Ba1 Co4 P4 Y1 (P4/mmm), neutral Y vacancy, 40-atom simulation cell
functional: HSE06
degree of spin polarisation around E_F: 5.38 %
net spin magnetisation per cell: 11.5 μ_B
largest atomic spin magnetic moment: 0.999 μ_B

Pb5 S1 Se1 Te3 (Imm2)
functional: BLYP
remark: doubtful: the cell and its end members may not have kept one structure
ΔE_mix vs. Immm Pb₅SSe₄ and Immm Pb₅STe₄: 8.287 meV atom⁻¹

(100) Mo1 Ta3 W2 surface (P2/m), thickness t = 5.6 Å
functional: r²SCAN+SOC
density of states N(E) averaged over approximately E_F ± 0.2 eV: 0.930 states/eV per atom

As1 Ca1 Cu4 Sb1 (Cmmm)
functional: PET-OMat-S (machine-learned potential)
transverse sound velocity v_t of the polycrystalline aggregate: 1.863 km s⁻¹
Debye characteristic temperature from elastic data: 242.4 K

Ga2 Mg1 Se3 Te1 (C2)
functional: HSE06
m_e*: 0.21 m0

Ba1 Ir2 Sn2 (I4/mmm)
functional: PBEsol
density of states N(E) averaged over approximately E_F ± 0.4 eV: 0.394 states/eV per atom

S3 Ta1 (P2₁/m)
functional: LDA
density of states N(E) averaged over approximately E_F ± 0.4 eV: 0.170 states/eV per atom

Ni1 Si1 Zr1 (P4/nmm), Ni-site Pt, 1/8 substitution
functional: SOGGA
substitution energy: -0.35 eV

Fe1 In3 Pt12 (P4/mmm), neutral Pt vacancy (site 3 of 5), vs. pure elements, 32 atoms/cell
functional: r²SCAN+rVV10
formation energy: 1.39 eV

H1 Nb1 Po2 (R3m), nanosheet, 3L
functional: MS-B86bl
ionisation energy: 4.11 eV

TaCo8 (I4/mmm)
functional: PET-OMat-S (machine-learned potential)
bulk modulus K: 188 GPa

(010) Cd1 Mg1 S2 surface (Cm), thickness t = 6.1 Å
functional: PBEsol
calculated minimum direct band gap: 2.441 eV